{"formula": "ZnInGaO4", "sg": "R3m", "case": "Ge at the In position", "xc": "r2SCAN", "d_min(Ge–O), q = +1 [Å]": 1.95, "Δr(Ge) from the lattice site, q = +1 [Å]": 0.01}
{"formula": "cubic SrTiO3", "case": "Ge at the Sr position", "xc": "DD-RSH-CAM", "d_min(Ge–O), q = +2 [Å]": 1.81, "Δr(Ge) from the lattice site, q = +2 [Å]": 1.21, "d_min(Ge–O), q = 0 [Å]": 1.98, "Δr(Ge) from the lattice site, q = 0 [Å]": 0.79}
{"formula": "cubic Sc2O3", "sg": "Ia-3", "case": "Ge at the Sc position, on the 8a site with 6 O neighbours at a mean 2.12 Å", "xc": "HSE06", "d_min(Ge–O), q = +1 [Å]": 1.94, "Δr(Ge) from the lattice site, q = +1 [Å]": 0.00, "d_min(Ge–O), q = -1 [Å]": 2.25, "Δr(Ge) from the lattice site, q = -1 [Å]": 0.01}
{"formula": "ZrO2", "sg": "P42/nmc", "case": "Ge on Zr's site", "xc": "HSE06", "remark": "this charge state isn't settled", "d_min(Ge–O), q = +4 [Å]": 1.80, "Δr(Ge) from the lattice site, q = +4 [Å]": 0.07, "d_min(Ge–O), q = +2 [Å]": 1.79, "Δr(Ge) from the lattice site, q = +2 [Å]": 0.06, "d_min(Ge–O), q = 0 [Å]": 1.79, "Δr(Ge) from the lattice site, q = 0 [Å]": 0.00}
{"formula": "HfZrO4", "sg": "P-1", "case": "Ge at the Zr position, an ordered alloy", "xc": "DD-RSH-CAM", "d_min(Ge–O), q = +2 [Å]": 1.83, "Δr(Ge) from the lattice site, q = +2 [Å]": 0.46, "d_min(Ge–O), q = 0 [Å]": 1.85, "Δr(Ge) from the lattice site, q = 0 [Å]": 0.19, "d_min(Ge–O), q = -2 [Å]": 1.92, "Δr(Ge) from the lattice site, q = -2 [Å]": 0.33}